Simulation summary

crystal & case & theory & atomic volume [A^3/atom] \\
\hline
rock salt barium monoxide & at 2 GPa & AFQMC & 21 \\